Simulation summary

HSE06 + one-dimensional multiphonon theory run on monoclinic Ga₂O₃, Mg–vacancy defect pair (Mg_{Ga}–V_{Ga}), first Ga site 4-coordinate by O, mean 1.84 Å, second Ga site 6-coordinate by O, mean 2.00 Å, spin-only moments 2 μB (charge -2) and 1 μB (charge -3), charge -2 in a higher-lying local minimum (remark: the pair isn't bound at some charges; an unsure charge correction; the carrier changes its orbital on the way; its two charges lie on unlike sites; from an extrapolated curve; other routes probably dominate; depends on where the coupling is taken; such values missed their lab check badly, and real capture can be far faster) finished: electron trapping cross-section at 300 K, direct multiphonon mechanism, trap charge -2 before capture = 1.7e-23 cm², electron trapping cross-section at 450 K, direct multiphonon mechanism, trap charge -2 before capture = 9e-23 cm², Cn (300 K, direct multiphonon capture, defect charge q = -2 before capture) = 3.7e-16 cm³/s, Ea of the electron capture cross section around 300 K, defect initially in charge state -2 = 0.11 eV
HSE06 on r2SCAN geometries run on amorphous indium-zinc oxide (1:5 In:Zn), O atom (bonded to 2 In and 3 Zn; to 2 In and 2 Zn without the defect; 3.20 Å from the defect) at an O vacancy (charge +2; the missing O was bonded to 2 In and 2 Zn; nearest metals Zn at 2.3 Å, Zn at 2.4 Å, In at 2.4 Å, In at 2.7 Å and Zn at 2.9 Å) (remark: such values missed their lab check; a learned potential made the glass) finished: NQCC C_Q for ¹⁷O = -2.56 MHz
GGA-PBEsol run on (Ga, Y)-codoped AlN in the rocksalt structure (8.33% and 8.33% of cation sites, respectively), fully relaxed Al₄₀Ga₄Y₄N₄₈ supercell, one special quasi-random structure (remark: the same calculation in r2SCAN+rVV10 missed its lab check) finished: energy difference from the wurtzite phase, E − E_wurtzite = 284.6 meV per formula unit
DD-PBE0 on HSE06 geometries run on cubic diamond (C), N–N defect pair (N_{C}–N_{C}), charge +1, spin 1/2, about D3d symmetry, nucleus: C with 1 N at 1.48 Å and 3 C at 1.53 to 1.55 Å, 1.48 Å from the atom with the most spin, mean of 6 alike finished: ¹³C Fermi contact term a = -12.0 MHz, dipolar ¹³C hyperfine coupling constant T (A∥ = a_iso + 2T) = 1.35 MHz, spin density integrated over the atom's Voronoi cell = -0.004 electrons
PBEsol on HSE06 geometries run on cubic Y₂O₃ in Ia-3, Fe incorporated on the Y sublattice, charge -1, spin 2, on the Y site with 6 O at a mean 2.28 Å, about Ci symmetry, nucleus: O with 1 Fe at 2.23 Å and 3 Y at 2.24 to 2.30 Å, 2.23 Å from the atom with the most spin, mean of 2 alike finished: Fermi contact hyperfine coupling a_iso of ¹⁷O = -7.33 MHz, axial component of the ¹⁷O hyperfine tensor, (A∥ − A_iso)/2 = -1.46 MHz, eQV_zz/h at the ¹⁷O nucleus = -1.98 MHz, spin density integrated over the atom's Voronoi cell = 0.064 electrons
GGA-PBEsol run on isolated Pd adatom at the A-type step (square microfacet) of Pt(111) finished: adsorption energy difference between the foot of the step and the terrace (step minus terrace, negative if the step is favored) = -0.880 eV
binary-encounter-Bethe (BEB) theory on G0W0 levels//ωB97X-D3(BJ) run on gaseous SiClBrI, name: bromochloroiodosilyl radical (remark: not checked against measurements) finished: energy of the electron-impact ionisation cross-section maximum = 58 eV
optB88-vdW//rev-vdW-DF2 run on CH₃CH(CH₃)OH* → CH₃C(CH₃)OH* + H* on Ir(111) with 2.5 Me-amd per nm², 1.61 nm² cell, Me-amd: N,N'-dimethylacetamidinate (remark: the same calculation in rev-vdW-DF2 missed its lab check on clean surfaces' barriers; it binds differently on the clean surface; the clean surface's cell may differ in width) finished: TS energy shift, covered minus clean surface, gas-referenced = 0.22 eV